crystal	system	theory	remark	dissociation energy at 0 K [eV]
gas-phase dissociation SiF4(thf)⁺ (in loosely held pieces) → SiF3(thf)⁺ + F	thf: tetrahydrofuran	ωB97M-V//ωB97X-D3(BJ)	not checked against measurements	2.45